DFT results

monoclinic hafnia [P2_1/c], H–Ca defect pair (H_i–Ca_Hf), spin-polarized, total moment 1 μB at charge state +2 and 0 μB at charge state +1 by r²SCAN (remark: the same atoms are lower as another defect; one charge would lose its carrier to a band; the host also self-traps holes; from an extrapolated curve; such barriers missed their lab check, and real ones can be far lower) → classical capture barrier from the configuration-coordinate curves (hole capture at charge +1) 0.28 eV, Marcus capture barrier (hole capture at charge +1) 0.29 eV
4H-silicon carbide, vacancy–P defect pair (V_C–P_C), hh configuration (hexagonal C site + hexagonal C site), total magnetic moment 1 μB for q = 0 and 0 μB for q = -1 by HSE (remark: one charge is never the lowest (negative U); the carrier changes its orbital on the way; such barriers missed their lab check, and real ones can be far lower) → classical capture barrier from the configuration-coordinate curves (electron capture at charge 0) 0.04 eV, Marcus capture barrier (electron capture at charge 0) 0.03 eV, Marcus capture barrier (hole capture at charge -1) 0.91 eV
ordered Hf0.5Zr0.5O2 [Pc], Hf-site Rh (Rh_Hf), spin-polarized, total moment 2 μB at charge state +1 and 1 μB at charge state 0 by HISS (remark: the host also self-traps holes; from an extrapolated curve; such barriers missed their lab check, and real ones can be far lower) → classical capture barrier from the configuration-coordinate curves (hole capture at charge 0) 0.02 eV
wurtzite aluminum nitride [P6_3mc], N-site Sb (Sb_N), N↑ − N↓ equivalent to 1 μB at q = +5 and 0 μB at q = +4, higher-lying local minimum at q = +4 by r²SCAN (remark: one charge is never the lowest (negative U); the spin is unsure; an unsure charge correction; one vibration describes it poorly; such barriers missed their lab check, and real ones can be far lower) → classical capture barrier from the configuration-coordinate curves (hole capture at charge +4) 0.24 eV, Marcus capture barrier (hole capture at charge +4) 0.16 eV